Computed values

Compound, Symmetry, System, Theory, Average distance between the defect Al and its 3 neighbouring O atoms in a supercell of 96 lattice sites sampled at a single k-point [angstrom], Total magnetic moment (spin contribution) [μB]
ordered Hf0.5Zr0.5O2, "Pc, no. 7", "aluminum substituting for zirconium, C1-symmetric defect in the -1 charge state, polar orthorhombic host with alternating hafnium and zirconium (001) planes", DFT (r2SCAN), 1.933, 0